{"formula": "CaZn11", "sg": "I41/amd", "case": "neutral Zn vacancy defect (site 1 of 3), 24-atom supercell, Ca-rich conditions", "xc": "OFR2", "remark": "doubtful: it includes the strain energy of another functional's geometry", "defect formation energy [eV]": 0.47}
{"formula": "Cu6InSi", "sg": "Pmm2", "case": "neutral Cu-on-Si antisite, 32-atom cell, from the pure elements", "xc": "MACE-MPA-0 (machine-learned potential)", "defect formation energy [eV]": 0.30}
{"formula": "In2Ga2As3Sb", "sg": "Pmm2", "case": "neutral Ga vacancy defect (next to 4 As), relative to the pure elements, supercell of 32 atoms", "xc": "r²SCAN+D3(BJ)-ATM", "remark": "doubtful: it includes the strain energy of another functional's geometry", "defect formation energy [eV]": 2.98}
{"formula": "Ba2MgCu3As4", "sg": "P-4m2", "case": "neutral As-on-Cu antisite (4-fold site), 30-atom cell, from the pure elements", "xc": "PBEsol", "defect formation energy [eV]": 1.27}
{"formula": "NaBaTa2O6", "sg": "Cmmm", "case": "neutral O vacancy defect (site 2 of 2), relative to the pure elements, supercell of 30 atoms", "xc": "MACE-MPA-0 (machine-learned potential)", "defect formation energy [eV]": 6.59}
{"formula": "AuInBi", "sg": "P3m1", "case": "neutral Au interstitial, 36-atom cell, from the pure elements", "xc": "PBEsol", "defect formation energy [eV]": 0.66}
{"formula": "IrCuIn4", "sg": "Fmmm", "case": "neutral Ir vacancy defect, relative to the pure elements, supercell of 24 atoms", "xc": "HSE06", "remark": "doubtful: it includes the strain energy of another functional's geometry", "defect formation energy [eV]": 1.27}
{"formula": "In5NP2As2", "sg": "Cm", "case": "neutral In self-interstitial, relative to the pure elements, supercell of 30 atoms", "xc": "PBEsol", "defect formation energy [eV]": 2.03}
{"formula": "MnFe3B4", "sg": "Pmm2", "case": "neutral Mn on the Fe site (site 2 of 3), relative to the pure elements, supercell of 32 atoms", "xc": "PBEsol", "defect formation energy [eV]": -0.20}
{"formula": "AgPbSeF", "sg": "P4/nmm", "case": "neutral H interstitial, relative to the pure elements, supercell of 32 atoms", "xc": "HSE06", "remark": "doubtful: it includes the strain energy of another functional's geometry", "defect formation energy [eV]": 1.93}
{"formula": "In2S", "sg": "R-3m", "case": "neutral In self-interstitial, 24-atom supercell, In-rich conditions", "xc": "PBEsol", "defect formation energy [eV]": 0.79}
{"formula": "Au4In3Sn3Sb2", "sg": "Cm", "case": "neutral Au vacancy defect (next to 5 In and 3 Sb), relative to the pure elements, supercell of 36 atoms", "xc": "PBEsol", "defect formation energy [eV]": 0.94}
{"formula": "CuS2", "sg": "R-3m", "case": "neutral Cu on the S site, 24-atom supercell, Cu-rich conditions", "xc": "PET-OMAD-S (machine-learned potential)", "defect formation energy [eV]": 0.75}
{"formula": "Sr2IrRh4Sb3", "sg": "P-4m2", "case": "neutral Rh vacancy defect (site 1 of 3), relative to the pure elements, supercell of 30 atoms", "xc": "r²SCAN", "defect formation energy [eV]": 1.16}
{"formula": "SrCa8Pd6", "sg": "R-3", "case": "neutral Sr interstitial, 30-atom cell, from the pure elements", "xc": "r²SCAN", "defect formation energy [eV]": 0.49}
{"formula": "Ti2Ni", "sg": "I4/mcm", "case": "neutral N interstitial, 24-atom supercell, Ni-rich conditions", "xc": "r²SCAN+rVV10", "remark": "doubtful: a label or description may not fit the structure that was computed", "defect formation energy [eV]": -2.66}
{"formula": "Ru4Zn2SnGe", "sg": "P4/mmm", "case": "neutral Zn vacancy defect (14-fold site), relative to the pure elements, supercell of 32 atoms", "xc": "HSE06", "remark": "doubtful: it includes the strain energy of another functional's geometry", "defect formation energy [eV]": 2.85}
{"formula": "Al5Ge", "sg": "Cmmm", "case": "neutral Ge on the Al site (site 3 of 3), 36-atom supercell, Al-rich conditions", "xc": "r²SCAN", "defect formation energy [eV]": -0.07}
{"formula": "LiH3N3C3O3Cl", "sg": "R3m", "case": "neutral O vacancy defect, relative to the pure elements, supercell of 28 atoms", "xc": "MACE-MPA-0 (machine-learned potential)", "defect formation energy [eV]": 4.53}
{"formula": "BaPtPdIn2", "sg": "P4/nmm", "case": "neutral Pd vacancy, 30-atom cell, from the pure elements", "xc": "MACE-MPA-0 (machine-learned potential)", "defect formation energy [eV]": 0.95}
{"formula": "Ba4SnP", "sg": "P4/mmm", "case": "neutral P vacancy defect, relative to the pure elements, supercell of 24 atoms", "xc": "r²SCAN", "defect formation energy [eV]": 3.60}
{"formula": "cubic CsCdCl3", "sg": "Pm-3m", "case": "neutral Cl vacancy, 35-atom cell, from the pure elements", "xc": "MACE-MPA-0 (machine-learned potential)", "defect formation energy [eV]": 1.47}
{"formula": "V6RhCo", "sg": "Pm-3", "case": "neutral Co-on-V antisite, 32-atom cell, from the pure elements", "xc": "BEEF-vdW", "remark": "doubtful: it includes the strain energy of another functional's geometry", "defect formation energy [eV]": 0.38}
{"formula": "Y10In3Te3", "sg": "P-62m", "case": "neutral In on the Te site, relative to the pure elements, supercell of 32 atoms", "xc": "PBEsol", "defect formation energy [eV]": 1.64}
{"formula": "HfAuAl", "sg": "P-6m2", "case": "neutral Hf vacancy defect, relative to the pure elements, supercell of 36 atoms", "xc": "PBEsol", "defect formation energy [eV]": 2.67}
{"formula": "InAlB2P4", "sg": "Pmm2", "case": "neutral P vacancy (site 1 of 3), 32-atom cell, from the pure elements", "xc": "optB88-vdW", "remark": "doubtful: it includes the strain energy of another functional's geometry", "defect formation energy [eV]": 2.38}
{"formula": "Ta6Mo5Co", "sg": "Immm", "case": "neutral C interstitial, relative to the pure elements, supercell of 24 atoms", "xc": "N12", "remark": "doubtful: it includes the strain energy of another functional's geometry", "defect formation energy [eV]": -0.09}
{"formula": "Y3Pd12Bi", "sg": "P4/mmm", "case": "neutral Pd vacancy (site 5 of 5), 32-atom cell, from the pure elements", "xc": "PBEsol", "defect formation energy [eV]": 1.30}
{"formula": "Sc2N", "sg": "R-3m", "case": "neutral N vacancy defect (site 2 of 2), 24-atom supercell, N-rich conditions", "xc": "r²SCAN+rVV10", "defect formation energy [eV]": 4.98}
{"formula": "Y2TaPd9", "sg": "P4/mmm", "case": "neutral Ta-on-Pd antisite (site 4 of 4), 24-atom cell, from the pure elements", "xc": "r²SCAN", "defect formation energy [eV]": 2.35}
{"formula": "NbCo4Ag", "sg": "F-43m", "case": "neutral Nb on the Co site, relative to the pure elements, supercell of 24 atoms", "xc": "SevenNet-l3i5 (machine-learned potential)", "defect formation energy [eV]": 0.69}
{"formula": "TiVSi4", "sg": "C2/m", "case": "neutral Ti vacancy defect, relative to the pure elements, supercell of 36 atoms", "xc": "HSE06", "remark": "doubtful: it includes the strain energy of another functional's geometry", "defect formation energy [eV]": 2.28}